Co2NbSi2 (I4/mmm, No. 139) was studied in PET-OMat-S (machine-learned potential), where its elastic stiffness coefficient c44 equals 92.16 GPa, its ν (Hill average) equals 0.290, its polycrystalline longitudinal sound velocity equals 6.912 km/s, its transverse elastic wave velocity in the polycrystal equals 3.758 km/s and its θD^el equals 532.6 K.
Zr5C (R-3m, No. 166) was studied in PET-OMAD-S (machine-learned potential), where its elastic stiffness coefficient c44 equals 6.64 GPa, its ν (Hill average) equals 0.409, its polycrystalline longitudinal sound velocity equals 4.156 km/s, its transverse elastic wave velocity in the polycrystal equals 1.630 km/s and its θD^el equals 203.7 K.
VMo3 (Fm-3m) was studied in DFT-PBEsol, where its elastic stiffness coefficient c44 equals 90.28 GPa, its ν (Hill average) equals 0.314, its polycrystalline longitudinal sound velocity equals 6.567 km/s, its transverse elastic wave velocity in the polycrystal equals 3.421 km/s and its θD^el equals 465.6 K.
InAl5As4Sb2 (P3m1, No. 156) was studied in DFT-PBEsol, where its elastic stiffness coefficient c44 equals 24.45 GPa, its ν (Hill average) equals 0.292, its empirically estimated Vickers hardness equals 4.388 GPa, its polycrystalline longitudinal sound velocity equals 4.812 km/s, its transverse elastic wave velocity in the polycrystal equals 2.606 km/s and its θD^el equals 293.6 K.
SrTl2P2 (P63/mmc, No. 194) was studied in DFT (r2SCAN), where its elastic stiffness coefficient c44 equals 25.69 GPa, its ν (Hill average) equals 0.240, its polycrystalline longitudinal sound velocity equals 3.599 km/s, its transverse elastic wave velocity in the polycrystal equals 2.105 km/s and its θD^el equals 229.1 K.
Pd2Si3 (P63/mmc, No. 194) was studied in PET-OMat-S (machine-learned potential), where its elastic stiffness coefficient c44 equals 44.38 GPa and its ν (Hill average) equals 0.379.
Within PET-OMat-S (machine-learned potential), Sn2Pb5Si (R3m) is found to have an elastic stiffness coefficient c44 of 9.53 GPa, a highest Γ-point phonon frequency of the simulation cell of 252.6 cm^-1, a ν (Hill average) of 0.351, a polycrystalline longitudinal sound velocity of 2.533 km/s, a transverse elastic wave velocity in the polycrystal of 1.213 km/s and a θD^el of 120.2 K.
HgGa4Bi4Se (R3m, No. 160) was studied in PET-MAD-S 1.6 (machine-learned potential), where its elastic stiffness coefficient c44 equals 19.23 GPa, its ν (Hill average) equals 0.282, its polycrystalline longitudinal sound velocity equals 3.140 km/s, its transverse elastic wave velocity in the polycrystal equals 1.729 km/s and its θD^el equals 181.3 K.
CaNi2P4 (I4/mmm, No. 139) was studied in SevenNet-0 (machine-learned potential), where its elastic stiffness coefficient c44 equals 13.81 GPa, its ν (Hill average) equals 0.427, its polycrystalline longitudinal sound velocity equals 5.716 km/s, its transverse elastic wave velocity in the polycrystal equals 2.034 km/s and its θD^el equals 268.9 K.
Within PET-OMAD-S (machine-learned potential), CuAgZnSiS4 (I-4, No. 82) is found to have an elastic stiffness coefficient c44 of 38.34 GPa, a ν (Hill average) of 0.344, a polycrystalline longitudinal sound velocity of 5.208 km/s, a transverse elastic wave velocity in the polycrystal of 2.542 km/s and a θD^el of 319.6 K.
Within Stillinger-Weber (force field), Cd2Hg2SeTe3 (R3m, No. 160) is found to have an elastic stiffness coefficient c44 of 16.69 GPa, a ν (Hill average) of 0.318, a polycrystalline longitudinal sound velocity of 3.157 km/s, a transverse elastic wave velocity in the polycrystal of 1.632 km/s and a θD^el of 171.1 K.
Within PET-OMAD-S (machine-learned potential), CaAl2Te4 (I422, No. 97) is found to have an elastic stiffness coefficient c44 of 20.48 GPa and a ν (Hill average) of 0.268.
Within PET-OMAD-S (machine-learned potential), Mg3P2 (P-3m1, No. 164) is found to have an elastic stiffness coefficient c44 of 31.46 GPa, a ν (Hill average) of 0.304, a polycrystalline longitudinal sound velocity of 6.516 km/s, a transverse elastic wave velocity in the polycrystal of 3.457 km/s and a θD^el of 429.3 K.
Within PET-OMAD-S (machine-learned potential), LuZrGe (P4/nmm, No. 129) is found to have an elastic stiffness coefficient c44 of 18.87 GPa, a ν (Hill average) of 0.333, a polycrystalline longitudinal sound velocity of 3.785 km/s, a transverse elastic wave velocity in the polycrystal of 1.894 km/s and a θD^el of 227.9 K.
Ba2SCl2 (P-3m1, No. 164) was studied in PET-OMat-S+D3(BJ) (machine-learned potential), where its elastic stiffness coefficient c44 equals 21.96 GPa and its ν (Hill average) equals 0.316.
scheelite ZrGeO4 was studied in DFT-PBEsol, where its elastic stiffness coefficient c44 equals 75.14 GPa, its ν (Hill average) equals 0.319, its polycrystalline longitudinal sound velocity equals 7.562 km/s, its transverse elastic wave velocity in the polycrystal equals 3.898 km/s and its θD^el equals 595.2 K.
ScAgPtZn (F-43m, No. 216) was studied in DFT-PBEsol, where its elastic stiffness coefficient c44 equals 56.57 GPa, its unscreened plasma energy averaged over polarisation directions equals 5.986 eV, its directionally averaged resistivity–mean free path product equals 9.411 10⁻¹⁶ Ω m² and its ν (Hill average) equals 0.399.
ScLiGa2 (R-3m) was studied in PET-MAD-S 1.6 (machine-learned potential), where its elastic stiffness coefficient c44 equals 51.56 GPa, its ν (Hill average) equals 0.199, its polycrystalline longitudinal sound velocity equals 5.304 km/s, its transverse elastic wave velocity in the polycrystal equals 3.250 km/s and its θD^el equals 410.7 K.
Within PET-MAD-S 1.6 (machine-learned potential), In2Ga3SbAs4 (R3m, No. 160) is found to have an elastic stiffness coefficient c44 of 28.21 GPa, a ν (Hill average) of 0.268, an empirically estimated Vickers hardness of 4.573 GPa, a polycrystalline longitudinal sound velocity of 4.189 km/s, a transverse elastic wave velocity in the polycrystal of 2.359 km/s and a θD^el of 262.9 K.
La6Sn3O2 (I4/mmm, No. 139) was studied in MACE-MPA-0 (machine-learned potential), where its elastic stiffness coefficient c44 equals 20.96 GPa, its ν (Hill average) equals 0.304, its polycrystalline longitudinal sound velocity equals 3.603 km/s, its transverse elastic wave velocity in the polycrystal equals 1.911 km/s and its θD^el equals 206.2 K.
Within EAM (force field), NiAgCu2 (P4mm, No. 99) is found to have an elastic stiffness coefficient c44 of 55.73 GPa, a ν (Hill average) of 0.381, a polycrystalline longitudinal sound velocity of 4.075 km/s, a transverse elastic wave velocity in the polycrystal of 1.786 km/s and a θD^el of 253.2 K.
IrCu (P4/nmm, No. 129) was studied in PET-OMAD-S (machine-learned potential), where its elastic stiffness coefficient c44 equals 140.3 GPa, its ν (Hill average) equals 0.273, its polycrystalline longitudinal sound velocity equals 4.991 km/s, its transverse elastic wave velocity in the polycrystal equals 2.790 km/s and its θD^el equals 394.5 K.
Cs4TlI5 (I4) was studied in DFT-PBEsol, where its elastic stiffness coefficient c44 equals 2.05 GPa, its highest Γ-point phonon frequency of the simulation cell equals 72.59 cm^-1, its ν (Hill average) equals 0.310, its polycrystalline longitudinal sound velocity equals 1.937 km/s, its transverse elastic wave velocity in the polycrystal equals 1.016 km/s and its θD^el equals 90.17 K.
Ba4N2BrI (R-3m) was studied in PET-MAD-S 1.6 (machine-learned potential), where its elastic stiffness coefficient c44 equals 22.60 GPa, its ν (Hill average) equals 0.284, its polycrystalline longitudinal sound velocity equals 3.478 km/s, its transverse elastic wave velocity in the polycrystal equals 1.910 km/s and its θD^el equals 202.8 K.